Calculated properties

MACE-MPA-0 (machine-learned potential) predicts that a Zn dopant on a Li site (ZnLi) in rhombohedral TcLiAgCl6 [R3] (site fraction 1/4) has a substitution energy of 1.29 eV.